Task: estimate the r²SCAN+rVV10 result for RaSr(O$_2$)$_2$ (No. 12).
Answer: volumetric mass density 6.27 g/cc, formation energy with respect to competing phases 64 meV/atom and cohesive energy per atom 4.54 eV/atom

Task: estimate the r²SCAN+rVV10 result for Bi$_2$TeSe$_2$ (No. 160).
Answer: volumetric mass density 7.55 g/cc, formation energy with respect to competing phases 1 meV/atom and cohesive energy per atom 2.99 eV/atom
When Bi2TeSe2 (skippenite, R-3m) is measured, the density is 7.94 g/cm³ (calculated from X-ray cell).

Task: estimate the r²SCANh result for Zn$_{26}$SnS$_{27}$ (No. 216).
Answer: volumetric mass density 4.12 g/cc and formation energy with respect to competing phases 36 meV/atom

Task: estimate the r²SCAN+U+rVV10 result for Cu$_5$O$_2$(AsO$_4$)$_2$ (No. 2).
Answer: volumetric mass density 5.42 g/cc and formation energy with respect to competing phases 12 meV/atom

Task: estimate the r²SCAN result for Ti$_4$N$_5$ (No. 87).
Answer: volumetric mass density 4.74 g/cc, formation energy with respect to competing phases 43 meV/atom, cohesive energy per atom 6.47 eV/atom and DOS(E$_F$) 0.22 per eV per atom

Task: estimate the r²SCAN+rVV10 result for scheelite-type potassium perrhenate.
Answer: volumetric mass density 4.91 g/cc, formation energy with respect to competing phases -206 meV/atom and cohesive energy per atom 5.45 eV/atom
In the lab, it shows a density of 4.68 g/cm³ (tetragonal).

Task: estimate the r²SCAN result for Ag$_{16}$AlB$_{15}$Se$_{32}$ (No. 82).
Answer: volumetric mass density 5.93 g/cc, formation energy with respect to competing phases 58 meV/atom and cohesive energy per atom 3.65 eV/atom

Task: estimate the r²SCAN result for TcAl$_2$ (No. 70).
Answer: volumetric mass density 5.86 g/cc, cohesive energy per atom 4.96 eV/atom and DOS(E$_F$) 0.549 per eV per atom

Q: What does r²SCAN give for Ca$_2$MoO$_5$ (No. 5)?
A: The volumetric mass density is 3.54 g/cc, the formation energy with respect to competing phases is 71 meV/atom and the cohesive energy per atom is 5.79 eV/atom.

Task: estimate the r²SCAN+rVV10 result for ZrB$_4$ (No. 127) (non-spin-polarized).
Answer: volumetric mass density 4.79 g/cc, cohesive energy per atom 6.66 eV/atom and DOS(E$_F$) 0.198 per eV per atom

Task: estimate the r²SCAN result for indium vanadate (InVO$_4$) (No. 63).
Answer: volumetric mass density 4.69 g/cc, formation energy with respect to competing phases -44 meV/atom and cohesive energy per atom 5.35 eV/atom
Experimentally, InVO4 (phase not stated) has a density of 4.61 g/cm³ (crystalline phase).

Task: estimate the r²SCAN+rVV10 result for K$_2$(SH)I (No. 11).
Answer: volumetric mass density 2.59 g/cc, formation energy with respect to competing phases 5 meV/atom and cohesive energy per atom 2.97 eV/atom

Q: What does r²SCAN give for Li$_4$Fe$_3$Cr$_3$Sb$_2$O$_{16}$ (No. 8)?
A: The volumetric mass density is 4.92 g/cc, the formation energy with respect to competing phases is 18 meV/atom and the cohesive energy per atom is 4.91 eV/atom.

Q: What does r²SCAN give for MnCoAl$_2$ (No. 225) (non-spin-polarized)?
A: The volumetric mass density is 5.96 g/cc, the cohesive energy per atom is 3.94 eV/atom and the DOS(E$_F$) is 1.647 per eV per atom.

Q: What does r²SCAN give for B2 MnNi (Pm-3m)?
A: The volumetric mass density is 7.57 g/cc, the formation energy with respect to competing phases is -65 meV/atom, the cohesive energy per atom is 4.23 eV/atom and the DOS(E$_F$) is 0.51 per eV per atom.

Q: What does r²SCAN give for ErMn2O5 (Pbam)?
A: The volumetric mass density is 6.96 g/cc and the formation energy with respect to competing phases is -50 meV/atom.
Measurements on it find a density of 6.81 g/cm³ (X-ray).